Calculated properties

In₃CdZn₂Ba₆ in No. 71 by hybrid DFT (HSE06) → calculated band gap E_g 0.00 eV
Hf6NiGa2 in P-62m, -1% uniaxial strain along [0001] by SOGGA → electronic density of states near the Fermi level (within about 0.2 eV) 1.001 states/eV per atom, uniaxial tensile stress (negative in compression) -1.720 GPa
LiGe₆ in No. 63 by PET-OMat-S (machine-learned potential) → lowest optical phonon frequency at Γ (imaginary shown as negative) -119.0 cm⁻¹
Hf₂Zr₂Ge₃ in No. 12 by DFT-PBEsol → electronic density of states near the Fermi level (within about 0.2 eV) 0.491 states/eV per atom